Simulation summary

PBE0-D3(BJ) gives gaseous TaCl2 (remark: a ground state's spin is unsure) an interatomic distance between the central tantalum atom and the chlorine atom of the ligand of 2.280 Å, a q_IAO of the central Ta of 0.71 e and a Q_Bader of the central Ta of 1.27 e.